r²SCAN+rVV10 predicts that the (001) surface of MgCd3Te4 [Amm2] (ending in half a plane of MgCd over 2 Te) has a mean surface energy of 0.51 J/m², a filled surface states above valence top of 0.26 eV and a mean tensile surface stress averaged over directions of -0.1 N/m. r2SCAN predicts that Cu2GeHgSSe3 (110) [Cm] (terminated by a half-occupied layer of Hg, with Se and Cu beneath) has a mean surface energy of 0.38 J/m² and a mean tensile surface stress averaged over directions of 0.0 N/m. r2SCAN gives Ga8Rh3Y3 (011) [Immm] (terminated by a half-occupied layer of Ga, with Rh beneath and, on the other side, terminated by a half-occupied layer of Ga, with Ga and Y beneath) a mean surface energy of 1.41 J/m² and a mean tensile surface stress averaged over directions of 0.8 N/m. r2SCAN gives CuGa3La (112) [I4mm] (Cu-terminated, with LaGa2 beneath and, on the other side, Ga-terminated, with LaGa2 beneath) a mean surface energy of 1.08 J/m² and a mean tensile surface stress averaged over directions of 1.2 N/m.